DFT results

* reconstructed OH-terminated amorphous InGaZnO4 surface with 5.2 HF/nm² added, recoil ejection of ZnF from the surface, one trajectory at a recoil energy of 10.98 eV, collective outward-normal kick to ZnF including bridging ligands, 3 Zn-O, 1 Zn-F and 1 F-Zn surface bonds, Zn 3.80 Å below the highest atom, 1.16 nm² cell, 0 K, departing species defined as the kicked atoms and any ligands hanging on them, excluding any that split off: r2SCAN molecular dynamics (remark: may be off, as the trajectory didn't conserve energy well; a learned potential made the glass) rise of the departing fragment at 101.79 fs 3.52 Å, rise of the departing fragment at 124.11 fs 4.01 Å, rise of the departing fragment at 148.11 fs 4.51 Å, rise of the departing fragment at 179.61 fs 5.02 Å, rise of the departing fragment at 212.39 fs 5.51 Å, rise of the departing fragment at 263.39 fs 6.01 Å
* Ruddlesden-Popper Sr4Ti3O10 supercell (2 f.u.) in which Ba replaces 4 of the Sr atoms, lowest arrangement found, stress-free, space group Fmm2, the ideal Ruddlesden-Popper cell's axes a ≤ b: DFT-PBEsol (remark: the same calculation in r2SCAN+rVV10 missed its lab check; functionals disagree on whether it's polar; the cell is polar, so this may be a frozen ferroelectric's response) frequency of the soft mode polarized along a 75 1/cm, soft phonon frequency for polarization along b 75 1/cm, frequency of the c-polarised soft phonon 128 1/cm, fractional soft-mode contribution to ε_ion along a 0.20, Δε_soft/ε_ion along b 0.20, c-axis soft-mode contribution normalized to the c-axis ionic dielectric constant 0.12
* amorphous indium zinc oxide with an atomic In:Zn ratio of 5:1, In atom (bonded to 5 O; 3.92 Å from the defect) at interstitial H (charge -1; as H on metal; nearest metals In at 1.8 Å, In at 1.9 Å, In at 2.1 Å, Zn at 3.1 Å and In at 3.4 Å): DFT-r2SCAN (remark: not checked against measurements; a learned potential made the glass; the structure isn't a minimum in HSE06; usually not the lowest form at this charge; without the cell's charged background, about 0.2 eV higher per unit of positive charge; with the core hole its sign may differ) initial-state In 1s core-level binding energy shift relative to the In average in the defect-free film 0.36 eV, initial-state ΔBE(In 1s) vs. the same atom without the defect 0.07 eV
* isolated Ru atom on a single MoTe2 layer, adsorption only, no surface reaction: DFT-PBEsol (remark: the same calculation in r2SCAN+rVV10 missed its lab check; an atom lies within the surface) energy required to remove the adatom from the surface to vacuum as a free atom 5.05 eV
* clean ruthenium (0001) surface, ordered monolayer of the alcohol C10H5F17O (R-OH → RO* + ½ H2, R = 1H,1H,2H,2H-perfluorodecyl): r2SCAN+rVV10 on rev-vdW-DF2 geometries (remark: not checked against measurements; a small difference, which magnifies errors) grafting energy per additional molecule between grafting densities of 2.27 and 2.65 nm⁻² (negative = favourable) -2.8 eV, grafting energy per additional molecule between grafting densities of 2.65 and 3.17 nm⁻² (negative = favourable) -1.4 eV
* SiO2 on Si0.75Ge0.25(110) coherently strained to Si, Si dangling bond (backed by three Si, a centre of the Pb family) near the interface, 0.7 Å into the Si0.75Ge0.25 from interface 2, total charge 0, reaction: Si-H + HF → Si-F + H2: RPBE (remark: one path at one site in one model; an end point may not be fully relaxed; the products have a lower arrangement; not checked against measurements) energy of the transition state relative to the final state 1.26 eV, energy of the final state relative to the initial state -0.10 eV
* pristine surface of amorphous HfO2, surface Hf atom (bonded to 5 O, and to S of the adsorbate; 1.7 Å below the adsorbate-free surface's top heavy atom) beside reacted EtSH (split into C2H5S (on Hf) and H (on O)), surface coverage 0.84 nm⁻²: HSE06 ΔSCF on r2SCAN+rVV10 geometries (remark: its lab check passed, but had no case like this; one small patch, and a learned potential made the glass; its calibration, in a metal, may not carry over; other products may be lower; less sure for a transition metal in a compound) binding energy Eb of the hafnium 4f7/2 level with respect to the vacuum level of the surface without adsorbates (calibrated to one measured line) 21.57 eV
* BN, recoiling N atom, hexagonal BN structure, bonded to 3 B, 192-atom cell at 0 K, at r2SCAN+rVV10's lattice, kicked about 3° off [-1010], 3° from pointing at a bonded neighbour, on a line that passes 0.1 Å from the B atom 1.4 Å ahead, one trajectory after a recoil of 88.7 eV: r2SCAN molecular dynamics potential energy relative to the perfect crystal at 2.27 fs 38.32 eV, potential energy relative to the perfect crystal at 3.75 fs 24.68 eV, potential energy relative to the perfect crystal at 5.07 fs 19.09 eV, potential energy relative to the perfect crystal at 7.7 fs 28.15 eV, potential energy relative to the perfect crystal at 11.78 fs 33.33 eV, potential energy relative to the perfect crystal at 17.43 fs 37.90 eV
* GaN (gallium mononitride), N-site As complexed with Ga-site Cd, most stable geometry for each charge state: DD-r2SCAN (remark: not checked against measurements) relaxation volume of the defect with charge +1, electron chemical potential at the VBM 23.2 Å³, relaxation volume ΔV_rel of the +1 charge state, Fermi energy at the conduction band edge 29.2 Å³, dE_f/dε_∥ ((001) biaxial strain, tension positive, charge state +1, EF = E_VBM) -669 meV/%, formation energy change per unit tensile strain under [100] uniaxial stress, q = +1, EF at the valence band maximum -225 meV/%
* amorphous Na2Si2O5, one H2 molecule, at one cell's bottleneck, in a ring of 3 Na, 3 Si and 6 O atoms, centred 0.63 Å from the nearest atom of the undisturbed glass, closest contact H to O 1.94 Å: transition-state theory on r2SCAN+rVV10 (remark: not checked against measurements; a learned potential made the glass; bonds of the glass change; the top is approximate, as no saddle converged; uncertain by an order of magnitude or more; a real film may be far more permeable) log10 permeability coefficient (mol m⁻¹ s⁻¹ Pa⁻¹) for that cell at 25 °C, dilute gas -28.2, log10 permeability coefficient (mol m⁻¹ s⁻¹ Pa⁻¹) for that cell at 200 °C, dilute gas -22.6, log10 permeability coefficient (mol m⁻¹ s⁻¹ Pa⁻¹) for that cell at 400 °C, dilute gas -19.8
* a-HfO2 on monolayer MoS2, Cl on S's site with added H (charge 0; spin moment 2 μB; 0.5 Å into the monolayer MoS2 from the interface; nearest its centre are Cl at 1.3 Å, H at 1.3 Å and O at 1.9 Å) in a stack: PBEsol on HSE06+D3(BJ) geometries (remark: atoms' shifts narrowly missed their lab check; one small model of the interface) initial-state Mo 3d BE with the defect minus that without it, for one atom 3.3 Å from the defect center -0.59 eV, initial-state S 2p BE with the defect minus that without it, for one atom 3.3 Å from the defect center -0.13 eV, initial-state S 2p BE with the defect minus that without it, for one atom 3.8 Å from the defect center -0.28 eV, initial-state Hf 4f BE with the defect minus that without it, for one atom 4.0 Å from the defect center 0.39 eV, initial-state Mo 3d BE with the defect minus that without it, for one atom 4.0 Å from the defect center -0.58 eV, initial-state O 1s BE with the defect minus that without it, for one atom 4.1 Å from the defect center 0.15 eV
* amorphous oxide with a metal composition of In:Ga:Zn = 1:1:2, metal atom (of those within 4 Å) whose 1s level changes most at interstitial H (charge +1): LAK ΔSCF on r2SCAN geometries (remark: not checked against measurements; a learned potential made the glass; some sites include a lasting rearrangement of the glass) intersite spread in the chemical shift of the Ga 2p photoelectron binding energy (1σ, restricted to the 11 sites where that atom is Ga) 0.23 eV, intersite spread in the chemical shift of the In 3d photoelectron binding energy (1σ, restricted to the 6 sites where that atom is In) 0.25 eV, intersite spread in the chemical shift of the Zn 2p photoelectron binding energy (1σ, restricted to the 17 sites where that atom is Zn) 0.30 eV